RbLiRhF6 (P312); DFT (PBEsol); C<sub>44</sub>: 13.33 GPa; largest single-site spin moment (m<sub>max</sub>): 0.589 μB; ν<sub>H</sub>: 0.316; aggregate compressional wave velocity V<sub>P</sub>: 3.452 km s⁻¹; transverse acoustic velocity v<sub>T</sub> in polycrystalline form: 1.790 km s⁻¹; Debye temperature from elastic constants: 235.5 K
AgAs<sub>8</sub>Cu<sub>3</sub>Pt<sub>4</sub> (P-3m1); MACE-MPA-0 (machine-learned potential); C<sub>44</sub>: 19.53 GPa; ν<sub>H</sub>: 0.385; aggregate compressional wave velocity V<sub>P</sub>: 3.706 km s⁻¹; transverse acoustic velocity v<sub>T</sub> in polycrystalline form: 1.601 km s⁻¹; Debye temperature from elastic constants: 204.7 K
C<sub>4</sub>Nb<sub>2</sub>TaW (R3m); PET-OMAD-S (machine-learned potential); C<sub>44</sub>: 182.4 GPa; ν<sub>H</sub>: 0.294; aggregate compressional wave velocity V<sub>P</sub>: 6.535 km s⁻¹; transverse acoustic velocity v<sub>T</sub> in polycrystalline form: 3.527 km s⁻¹; Debye temperature from elastic constants: 530.0 K
HfScZr<sub>6</sub> (P-6m2); PET-OMat-S (machine-learned potential); C<sub>44</sub>: 38.41 GPa; ν<sub>H</sub>: 0.277; aggregate compressional wave velocity V<sub>P</sub>: 4.669 km s⁻¹; transverse acoustic velocity v<sub>T</sub> in polycrystalline form: 2.594 km s⁻¹; Debye temperature from elastic constants: 301.4 K
Cu<sub>2</sub>LuO<sub>2</sub>ScSe<sub>2</sub> (P4mm); SevenNet-0+D3(BJ) (machine-learned potential); C<sub>44</sub>: 19.38 GPa; ν<sub>H</sub>: 0.368; aggregate compressional wave velocity V<sub>P</sub>: 4.540 km s⁻¹; transverse acoustic velocity v<sub>T</sub> in polycrystalline form: 2.075 km s⁻¹; Debye temperature from elastic constants: 284.1 K
ZnHg6Te7 (R3m); PET-OMAD-S (machine-learned potential); C<sub>44</sub>: 10.03 GPa; ν<sub>H</sub>: 0.367; aggregate compressional wave velocity V<sub>P</sub>: 2.729 km s⁻¹; transverse acoustic velocity v<sub>T</sub> in polycrystalline form: 1.251 km s⁻¹; Debye temperature from elastic constants: 130.0 K
CaPdPO6 (P312); SevenNet-0 (machine-learned potential); C<sub>44</sub>: 33.39 GPa; ν<sub>H</sub>: 0.336; aggregate compressional wave velocity V<sub>P</sub>: 6.278 km s⁻¹; transverse acoustic velocity v<sub>T</sub> in polycrystalline form: 3.123 km s⁻¹; Debye temperature from elastic constants: 457.3 K
Ba<sub>2</sub>F<sub>2</sub>MgSe<sub>2</sub> (P-4m2); SevenNet-0+D3(BJ) (machine-learned potential); C<sub>44</sub>: 28.60 GPa; ν<sub>H</sub>: 0.295; aggregate compressional wave velocity V<sub>P</sub>: 4.079 km s⁻¹; transverse acoustic velocity v<sub>T</sub> in polycrystalline form: 2.200 km s⁻¹; Debye temperature from elastic constants: 251.6 K